Calculated properties

Crystal & Symmetry & System & Theory & Remark & Result \\
\hline
Nb2CoRh & C2/m & - & HSE12s+SOC & doubtful: the cells may be in different spin or electronic states, so their differences needn't come from the stated change & density of states within about 0.4 eV of the Fermi level 0.745 states/eV per atom \\
Ta6NbMo & Cmmm & Cr replacing Mo, site fraction 1/4 & r²SCAN & - & density of states within about 0.4 eV of the Fermi level 1.210 states/eV per atom \\
Ca5Au2 & C2/c & - & r²SCAN+D3(BJ)-ATM & - & density of states within about 0.4 eV of the Fermi level 0.777 states/eV per atom \\
Au2CuSn3 & Cmcm & - & r²SCAN+SOC & - & density of states within about 0.4 eV of the Fermi level 0.364 states/eV per atom \\
YScPd4Cu2 & Cmmm & - & r²SCAN & - & density of states within about 0.4 eV of the Fermi level 0.301 states/eV per atom; energy of mixing from ScPd2Cu and YPd2Cu in the I4/mmm structure 8.846 meV/atom \\
V3Te2 & I4/mmm & - & HSEsol & - & density of states within about 0.4 eV of the Fermi level 0.517 states/eV per atom \\
ScAl2 & P63/mmc & Y substituting for Sc, 1 in 12 & TASK & - & density of states within about 0.4 eV of the Fermi level 0.485 states/eV per atom \\
RhNi2Si3 & P4/mmm & - & WC & - & density of states within about 0.4 eV of the Fermi level 0.484 states/eV per atom \\
MnFe2Ni5 & C2/m & Co replacing Mn, site fraction 1/4 & r²SCAN+rVV10 & - & density of states within about 0.4 eV of the Fermi level 0.584 states/eV per atom; spin polarisation near the Fermi level -49.35 %; net spin moment of the cell 51.19 μB; largest spin moment on one atom 3.655 μB \\
Zr6IrSb2 & P-62m & - & DFT-LDA & - & density of states within about 0.4 eV of the Fermi level 0.844 states/eV per atom \\
CrV2S4 & P-1 & I substituting for S (5-fold site), 1 in 16 & r²SCAN & doubtful: the cells may be in different spin or electronic states, so their differences needn't come from the stated change & density of states within about 0.4 eV of the Fermi level 0.325 states/eV per atom; net spin moment of the cell 1.287 μB \\
Nb6WPt & I4/mmm & neutral vacancy on the Nb sublattice (14-fold site), 32-atom host supercell & r²SCAN & - & density of states within about 0.4 eV of the Fermi level 0.852 states/eV per atom \\
MnFe4CoNi2 & P2/m & neutral Co-on-Fe antisite (next to 4 Fe, 4 Mn and 4 Ni), 32-atom cell & HSEsol & - & density of states within about 0.4 eV of the Fermi level 0.400 states/eV per atom; spin polarisation near the Fermi level -47.30 %; net spin moment of the cell 73.34 μB; largest spin moment on one atom 3.580 μB \\
gamma-Ti3O5 & - & - & HSEsol & - & density of states within about 0.4 eV of the Fermi level 0.283 states/eV per atom \\
Hf4C3S & R-3m & - & HSE12s & - & density of states within about 0.4 eV of the Fermi level 0.283 states/eV per atom \\
MoGeO4 & I41md & neutral vacancy on the Mo sublattice, 24-atom host supercell & HSE & - & density of states within about 0.4 eV of the Fermi level 0.001 states/eV per atom; net spin moment of the cell 2 μB; largest spin moment on one atom 0.620 μB \\
GeSi8C & Imm2 & P replacing Si (site 5 of 8), site fraction 1/40 & OFR2 & - & density of states within about 0.4 eV of the Fermi level 0.133 states/eV per atom \\
Ti2W3C2N3 & P3m1 & neutral vacancy on the N sublattice (site 3 of 3), 40-atom host supercell & r²SCAN & - & density of states within about 0.4 eV of the Fermi level 0.355 states/eV per atom; spin polarisation near the Fermi level -3.34 %; largest spin moment on one atom 0.570 μB \\
CaSi2 & I41/amd & Cd replacing Ca, site fraction 1/18 & GGA-PBEsol & - & density of states within about 0.4 eV of the Fermi level 0.301 states/eV per atom \\
Pd3AuTe8 & C2/m & neutral Au-on-Pd antisite (site 2 of 2), 36-atom host supercell & HSE & - & density of states within about 0.4 eV of the Fermi level 0.422 states/eV per atom \\
CaSc2Pt3 & P4/mmm & - & r²SCAN+SOC & - & density of states within about 0.4 eV of the Fermi level 0.484 states/eV per atom \\
Ir2ZnGa & P4/mmm & neutral Zn-on-Ga antisite, 32-atom host supercell & HSE & - & density of states within about 0.4 eV of the Fermi level 0.212 states/eV per atom \\
Cu3Au-type Pt3In & - & - & r²SCAN+SOC & - & density of states within about 0.4 eV of the Fermi level 0.667 states/eV per atom \\
TaMo4CN4 & P3m1 & O replacing C, site fraction 1/4 & r²SCAN+rVV10 & - & density of states within about 0.4 eV of the Fermi level 0.425 states/eV per atom \\